Calculated properties

| formula | symmetry | system | functional | remark | result |
|---|---|---|---|---|---|
| Ru2RhCoAl4 | R3m | Cu substituting for Ru (8-fold site), 1 in 8 | DFT-PBEsol | - | density of states within about 0.4 eV of the Fermi level 0.413 states/eV per atom; spin polarisation near the Fermi level -2.37 %; largest spin moment on one atom 0.234 μB |
| ZnCuY$_{2}$As$_{2}$O$_{2}$ | P$\bar{4}$m2 | - | vdW-DF2 | - | density of states within about 0.4 eV of the Fermi level 0.217 states/eV per atom |
| Mg6CrNiO8 | P4/mmm | neutral Mg vacancy (site 1 of 3), 32-atom cell | DFT-PBEsol | - | density of states within about 0.4 eV of the Fermi level 0.166 states/eV per atom; spin polarisation near the Fermi level -14.42 %; net spin moment of the cell 9.097 μB; largest spin moment on one atom 2.620 μB |
| Ti$_{5}$Ge$_{3}$N | P6$_{3}$/mcm | $\mathrm{S_{N}}$ defect, substitution level 1/4 | HSE12s | doubtful: the average over energy may be far from the value at the Fermi level itself, and can even change the other way | density of states within about 0.4 eV of the Fermi level 0.415 states/eV per atom |
| Ni$_{4}$Hf$_{3}$As$_{4}$ | P1 | - | HISS | - | density of states within about 0.4 eV of the Fermi level 0.137 states/eV per atom |
| Al$_{3}$IrHf$_{2}$ | R$\bar{3}$m | $\mathrm{Al_{Hf}}$[0] defect, cell size N$_{atoms}$ = 24 | DFT-PBEsol | - | density of states within about 0.4 eV of the Fermi level 0.625 states/eV per atom |
| HfTi3Ru2 | Amm2 | - | MS0 | - | density of states within about 0.4 eV of the Fermi level 0.967 states/eV per atom |
| Sn$_{2}$TiZr$_{5}$ | Pm | - | vdW-DF-cx | - | density of states within about 0.4 eV of the Fermi level 0.995 states/eV per atom |
| VZr$_{4}$CN$_{4}$ | Cm | $\mathrm{Sn_{Zr}}$ defect (site 4 of 4), substitution level 1/12 | DFT-HSE06 | - | density of states within about 0.4 eV of the Fermi level 0.275 states/eV per atom |
| BiInAg$_{2}$Sn | P3m1 | - | AM05 | - | density of states within about 0.4 eV of the Fermi level 0.387 states/eV per atom |
| La2RuNi3Si4 | P-4m2 | - | AM05 | - | density of states within about 0.4 eV of the Fermi level 0.514 states/eV per atom |
| AuPt$_{3}$As$_{8}$ | R$\bar{3}$ | $\mathrm{V_{As}}$[0] defect (next to 1 As and 3 Pt), cell size N$_{atoms}$ = 24 | DFT-PBEsol | - | density of states within about 0.4 eV of the Fermi level 0.307 states/eV per atom |
| NiPt$_{2}$Fe | P4/mmm | $\mathrm{Ru_{Pt}}$ defect, substitution level 1/16 | DFT-r2SCAN | - | density of states within about 0.4 eV of the Fermi level 0.605 states/eV per atom; spin polarisation near the Fermi level -47.31 %; largest spin moment on one atom 3.484 μB |
| PdLa$_{3}$ | Cmcm | - | OFR2 | - | density of states within about 0.4 eV of the Fermi level 1.361 states/eV per atom |
| ZrY$_{3}$O | R$\bar{3}$m | $\mathrm{Hf_{Zr}}$ defect, substitution level 1/7 | r2SCAN+D3(BJ)-ATM | - | density of states within about 0.4 eV of the Fermi level 1.126 states/eV per atom |
| TaNbW2S8 | P-6m2 | - | optB88-vdW | - | density of states within about 0.4 eV of the Fermi level 0.362 states/eV per atom |
| Ni3Ga7 | Im-3m | - | DFT-r2SCAN | - | density of states within about 0.4 eV of the Fermi level 0.247 states/eV per atom |
| AlRh$_{2}$Mo | P4/mmm | - | TM | - | density of states within about 0.4 eV of the Fermi level 0.453 states/eV per atom |
| In$_{2}$AuSc$_{3}$ | P4/mmm | - | DFT-r2SCAN | - | density of states within about 0.4 eV of the Fermi level 0.797 states/eV per atom |
| B20 AlPt | P2$_{1}$3 | $\mathrm{Cr_{Pt}}$ defect, substitution level 1/32 | DFT-HSE06 | - | density of states within about 0.4 eV of the Fermi level 0.132 states/eV per atom; spin polarisation near the Fermi level 1.03 %; net spin moment of the cell 4.773 μB; largest spin moment on one atom 3.851 μB |
| AgPtF$_{6}$ | P$\bar{3}$1c | - | DFT-PBEsol | - | density of states within about 0.4 eV of the Fermi level 0.790 states/eV per atom |
| Cu$_{4}$Zr$_{3}$Ge$_{2}$ | P31m | $\mathrm{Pt_{Cu}}$ defect (9-fold site), substitution level 1/12 | LAK | - | density of states within about 0.4 eV of the Fermi level 0.369 states/eV per atom |
| Ir$_{3}$RuSi$_{2}$ | Pmc2$_{1}$ | - | r2SCAN+rVV10 | - | density of states within about 0.4 eV of the Fermi level 0.480 states/eV per atom |
| Al$_{3}$RhMg$_{2}$ | R$\bar{3}$m | $\mathrm{Ru_{Rh}}$ defect, substitution level 1/4 | DFT-PBEsol | - | density of states within about 0.4 eV of the Fermi level 0.363 states/eV per atom |
| ZrNb3C3 | R3m | Ti substituting for Zr, 1 in 4 | DFT-r2SCAN | - | density of states within about 0.4 eV of the Fermi level 0.527 states/eV per atom |
| Al$_{5}$N$_{4}$As | Cm | $\mathrm{Se_{N}}$ defect (site 1 of 2), substitution level 1/12 | TM | - | density of states within about 0.4 eV of the Fermi level 0.098 states/eV per atom |
| IrNi2Zn4 | I4/mmm | Ru substituting for Ir, 1 in 4 | BEEF-vdW | - | density of states within about 0.4 eV of the Fermi level 0.402 states/eV per atom |
| Ga$_{3}$Ir$_{2}$Sc$_{3}$ | P31m | $\mathrm{La_{Sc}}$ defect, substitution level 1/9 | DFT-HSE06 | - | density of states within about 0.4 eV of the Fermi level 0.388 states/eV per atom |
| Al$_{5}$Mo | R$\bar{3}$c | $\mathrm{Zn_{Mo}}$ defect, 12.5% Zn doping | DFT-r2SCAN | - | density of states within about 0.4 eV of the Fermi level 0.302 states/eV per atom |
| Ga$_{4}$Cu$_{7}$Au$_{3}$ | P$\bar{1}$ | - | DFT-r2SCAN | - | density of states within about 0.4 eV of the Fermi level 0.283 states/eV per atom |
| Al$_{7}$Ag$_{2}$La$_{3}$ | R$\bar{3}$m | $\mathrm{Al_{Ag}}$[0] defect, cell size N$_{atoms}$ = 48 | DFT-PBEsol | - | density of states within about 0.4 eV of the Fermi level 0.404 states/eV per atom |
| Zn$_{3}$PdBa$_{4}$ | Pmm2 | $\mathrm{V_{Pd}}$[0] defect, cell size N$_{atoms}$ = 32 | DFT-PBEsol | - | density of states within about 0.4 eV of the Fermi level 0.910 states/eV per atom |